DFT results

Q: What does r2SCAN give for Ba$_{3}$CaO$_{4}$ [Amm2, No. 38]?
A: The density is 5.34 g/cm³, the energy above competing phases is 103 meV/atom and the cohesive energy is 5.22 eV/atom.

Q: What does r²SCAN+rVV10 give for Cs$_{2}$V$_{2}$Te$_{2}$S [Cmmm, No. 65]?
A: The density is 5.04 g/cm³, the energy above competing phases is 86 meV/atom and the cohesive energy is 3.79 eV/atom.

Task: estimate the r²SCAN+U+rVV10 result for BiCo2GaO5 [Cmcm].
Answer: density 7.99 g/cm³ and energy above competing phases 76 meV/atom

Q: What does r²SCAN+rVV10 give for Ga$_{2}$RuOS$_{2}$ [P2$_{1}$, No. 4]?
A: The density is 5.23 g/cm³, the energy above competing phases is 207 meV/atom and the cohesive energy is 4.51 eV/atom.

Q: What does r²SCAN+rVV10 give for ZnIn2SnO6 [Ibca]?
A: The density is 6.91 g/cm³, the energy above competing phases is 35 meV/atom and the cohesive energy is 4.59 eV/atom.

Task: estimate the r2SCAN result for NaAcAlNbO$_{6}$ [R3, No. 146].
Answer: density 6.56 g/cm³, energy above competing phases 25 meV/atom and cohesive energy 6.32 eV/atom

Task: estimate the r²SCAN+rVV10 result for SiO(NO$_{3}$)$_{2}$ [P2$_{1}$, No. 4].
Answer: density 2.29 g/cm³, energy above competing phases 66 meV/atom and cohesive energy 4.43 eV/atom

Q: What does r²SCAN+U give for Sr2CoGaO5 [P1]?
A: The density is 5.34 g/cm³ and the energy above competing phases is 18 meV/atom.

Q: What does r²SCAN+rVV10 give for MgHfS$_{2}$ [P6$_{3}$/mmc, No. 194]?
A: The density is 6.49 g/cm³, the energy above competing phases is 112 meV/atom and the cohesive energy is 5.28 eV/atom.

Task: estimate the r2SCAN result for TaV$_{2}$In [P4$_{2}$/mmc, No. 131].
Answer: density 9.58 g/cm³, energy above competing phases 183 meV/atom, cohesive energy 4.86 eV/atom and states at Fermi level 0.45 per eV per atom

Q: What does r2SCAN give for Al$_{3}$Sn$_{2}$F$_{17}$ [Cm, No. 8]?
A: The density is 3.45 g/cm³, the energy above competing phases is 42 meV/atom and the cohesive energy is 4.73 eV/atom.

Q: What does r2SCAN give for VWN3 [P21/c]?
A: The density is 9.43 g/cm³, the energy above competing phases is 49 meV/atom, the cohesive energy is 6.18 eV/atom and the states at Fermi level is 0.22 per eV per atom.

Q: What does r²SCAN+rVV10 give for Cr$_{4}$SeS$_{5}$ [C2, No. 5]?
A: The density is 4.27 g/cm³, the energy above competing phases is 16 meV/atom and the cohesive energy is 4.31 eV/atom.

Q: What does r2SCAN give for beryllium silicate [I$\bar{4}$2d, No. 122]?
A: The density is 3.22 g/cm³, the energy above competing phases is 75 meV/atom and the cohesive energy is 6.31 eV/atom.
Experimentally, Be2SiO4 (R-3) has a density of 2.96 g/cm³.

Q: What does r2SCAN give for GaSi3 [C2/m]?
A: The density is 3.17 g/cm³, the energy above competing phases is 30 meV/atom, the cohesive energy is 4.18 eV/atom and the states at Fermi level is 0.10 per eV per atom.

Task: estimate the r²SCAN+U result for Fe$_{4}$Mo$_{3}$O$_{14}$ [P4$_{2}$/mcm, No. 132].
Answer: density 5.24 g/cm³ and energy above competing phases 67 meV/atom